Relaxed structures from a DFT study of Ga on Si's site next to Mg on Si's site in SiO2 (P3221)

They can include metastable forms, forms that only their symmetry keeps from distorting, and reference structures, such as a clean host or a free molecule. Many lattices were held, and may come from another functional. Learned potentials proposed many of the starting structures, and made any amorphous part.

A supercell with the defect (1 Ga, 1 Mg, 96 O and 46 Si atoms, net moment 1 μB), relaxed in HSE06:
144
Lattice="-12.2981 4.2602 0 -2.4596 -12.7805 0 7.3788 4.2602 10.8321" pbc="T T T"
Si -6.011 -10.517 0
Si -11.02 -2.05 0.007
Si -1.176 -2.005 0.019
Si -8.559 2.143 0.01
O -6.933 -5.938 0.566
O -4.628 -1.815 0.639
O -7.089 2.404 0.598
O -11.999 2.465 0.629
O -4.569 -10.311 0.658
O -2.161 -5.964 0.653
O -9.596 -1.75 0.691
Mg -13.313 -5.337 0.854
O -9.252 -6.964 1.103
O -12.034 -2.635 1.141
O -7.109 -2.482 1.139
O -4.59 1.776 1.144
O -4.549 -6.737 1.208
O -2.165 -2.474 1.204
O -9.564 1.735 1.197
O -2.097 -10.923 1.541
Si -1.185 -6.557 1.78
Si -6.021 -6.464 1.788
Si -3.633 -2.258 1.829
Si -8.544 -2.229 1.817
Si -11.038 1.945 1.816
Si -6.056 1.982 1.755
Si -3.611 -10.773 1.899
O -1.717 -8.021 2.328
O -6.586 -7.83 2.446
O 0.734 -3.729 2.398
O -9.035 -3.602 2.491
O -4.123 -3.643 2.49
O -6.531 0.623 2.465
O -1.774 0.633 2.486
O -9.052 4.612 2.471
Ga -10.219 -6.978 2.554
O -6.036 3.175 2.859
O -3.774 -9.588 3.046
O -1.055 -5.529 3.015
O -10.889 -5.383 3.046
O -6.011 -5.373 2.98
O 1.265 -1.254 3.029
O -8.446 -1.095 2.959
O -3.617 -1.14 2.993
Si -7.546 -8.506 3.533
Si -2.684 -8.542 3.582
Si -0.156 -4.317 3.611
Si -5.081 -4.236 3.642
Si -7.498 0.029 3.612
Si -2.667 -0.008 3.642
Si -10.08 4.169 3.616
Si -9.969 -4.212 3.656
O -8.644 -7.339 4.058
O -3.455 -7.283 4.218
O -1.099 -3.164 4.226
O 1.336 1.109 4.224
O -8.426 1.191 4.224
O -10.866 -3.068 4.329
O -6.022 -3.098 4.281
O -3.601 1.131 4.308
O -1.694 -9.16 4.694
O -4.173 -4.855 4.827
O 0.801 -4.857 4.793
O -8.985 -4.846 4.79
O -1.704 -0.658 4.77
O -6.584 -0.593 4.783
O -4.239 3.669 4.757
O -9.193 3.628 4.862
Si -8.58 -6.279 5.369
Si -3.6 -6.23 5.429
Si -6.07 -1.968 5.438
Si -1.139 -2.036 5.388
Si 1.27 2.238 5.359
Si -8.542 2.274 5.415
Si -3.669 2.29 5.42
Si 1.331 -6.21 5.489
O -7.093 -6.239 5.958
O 0.321 -1.816 6.036
O 2.708 2.496 6.044
O -7.078 2.634 5.988
O -2.174 -5.962 6.117
O -4.599 -1.748 6.058
O -2.217 2.544 6.071
O -9.538 -1.683 6.177
O 0.248 1.754 6.506
O -7.14 5.975 6.486
O -4.621 -6.8 6.556
O 0.286 -6.743 6.597
O 2.805 -2.564 6.577
O -7.063 -2.451 6.611
O -2.136 -2.538 6.554
O -4.661 1.823 6.594
Si -6.087 -6.576 7.182
Si -3.577 -2.255 7.197
Si 1.342 -2.31 7.195
Si -1.185 1.985 7.187
Si 3.726 2.004 7.193
Si -6.142 2.063 7.18
Si -1.161 -6.498 7.257
Si -8.496 -2.189 7.313
O -6.758 0.693 7.712
O 0.859 -3.721 7.805
O -4.098 -3.648 7.83
O -1.672 0.593 7.833
O -1.718 -7.879 7.868
O -8.998 -3.61 7.894
O 3.229 0.641 7.879
O -4.117 4.884 7.947
O -6.059 -5.335 8.239
O 1.404 -1.177 8.35
O 3.874 3.149 8.315
O -1.061 -5.402 8.432
O -3.499 -1.166 8.377
O -1.069 3.065 8.374
O -6.064 3.157 8.366
O 3.925 -5.396 8.516
Si -4.986 -4.364 8.938
Si 2.334 -8.506 9.017
Si -0.068 -4.267 9.006
Si -2.566 -0.027 9.025
Si 2.294 -0.014 9.022
Si -0.148 4.209 9.021
Si -7.48 0.118 9.06
Si -5.11 4.246 9.058
O -0.936 -3.035 9.553
O 3.757 -3.018 9.607
O 1.389 -7.376 9.663
O -3.498 1.114 9.672
O 1.324 1.111 9.65
O -1.151 5.248 9.723
O -6.042 5.389 9.695
O -5.848 -3.14 9.793
O -4.124 -5.055 10.073
O 0.843 -4.87 10.192
O -1.66 -0.636 10.213
O 3.221 -0.563 10.224
O -6.423 -0.163 10.174
O -4.214 3.579 10.222
O 0.836 3.619 10.152
O 5.695 3.624 10.184
O -4.91 -2.527 10.507
Si -1.024 -2.006 10.793
Si 3.763 -1.963 10.817
Si 1.299 2.228 10.815
